transition-state theory on rev-vdW-DF2//r2SCAN+rVV10 gives the reaction Mo(CO)6 → Mo(CO)6* (between the inhibitors) at a full inhibitor layer of trimethylamine (bound by NMe3 → C3H8N* + ½ H2; 3.3 per nm²) on bare Mo(110) slab (1.54 nm² surface unit cell, gas-phase pressure of 10 Pa) (remark: not checked against measurements; from a constrained structure, not a true saddle; the top may be a constrained point on the way into the layer; with estimated vibrations) a log10 of the rate constant from the adsorbed state in s⁻¹ at 250 °C of 7.9.
r2SCAN+rVV10//rev-vdW-DF2 predicts that an adlayer of dmbd on Ru(0001) (1.02 nm² cell, dmbd: 2,3-dimethylbutadiene) (remark: not checked against measurements) has an average chemisorption or physisorption energy per adsorbate at 1.0 per nm², negative if bound of -2.95 eV, an average chemisorption or physisorption energy per adsorbate at 2.0 per nm², negative if bound of -2.68 eV and an average chemisorption or physisorption energy per adsorbate at 2.9 per nm², negative if bound of -2.30 eV.
DFT (r2SCAN) predicts that an O atom (bonded to 2 Ga and 1 Zn; 3.13 Å from the defect) at an O vacancy (charge 0; the missing O was bonded to 2 In and 1 Ga; nearest metals Ga at 1.9 Å, In at 1.9 Å, In at 2.4 Å, Zn at 3.3 Å and Zn at 3.4 Å) in InGaZnO4 in a low-density amorphous state at 4.75 g/cm³ (remark: such values missed their lab check; a learned potential made the glass; the structure isn't a minimum in HSE06) has a C_Q(¹⁷O) of 5.77 MHz and an EFG tensor asymmetry of 0.59.
transition-state theory on ωB97M-V//r2SCAN+rVV10 gives the reaction O-H* + Hf(NMe2)4 → O-Hf(NMe2)3* + HNMe2 (Hf(NMe2)4 = tetrakis(dimethylamido)hafnium) at a full inhibitor layer of 2,2,6,6-tetramethyl-3,5-heptanedione (enol) (bound by Hthd + OH* → C11H19O2* + H2O; 1.4 per nm²), less one molecule per cell, on amorphous SiO2 with 4.1 OH per nm² (1.45 nm² cell, gas at 10 Pa) (remark: not checked against measurements; from a constrained structure, not a true saddle; one patch of a glass that a learned potential made; other bonds change too; the slab has a lower form; with estimated vibrations) a log10(k_rev/s⁻¹) at 250 °C of -14.2.
DFT (r2SCAN) gives the 180° domain wall on (100) in polar orthorhombic (Pca21) HfO2 (with the tetragonal pattern kept and the polar layers shifted by half a cell, strained across the polar axis by 0% along a and -1.5% along b) (remark: not checked against measurements) a σ_DW of 458.2 mJ/m², a barrier for the whole wall to move one step, with oxygen staying in its cation tetrahedron of 4.6 mJ/m² and a polarization jump across the domain wall, O kept within its cation tetrahedron of 109.1 μC/cm2.
scalar-relativistic r2SCAN gives an isolated pair of neutral Br and Ru atoms (lowest electronic state found, spin-unrestricted) a number of unpaired electrons (n_α − n_β) at r = 0.7 Å of 1, a number of unpaired electrons (n_α − n_β) at r = 0.8 Å of 1, a number of unpaired electrons (n_α − n_β) at r = 0.9 Å of 1, a number of unpaired electrons (n_α − n_β) at r = 1 Å of 3, a number of unpaired electrons (n_α − n_β) at r = 1.1 Å of 3 and a number of unpaired electrons (n_α − n_β) at r = 1.2 Å of 3.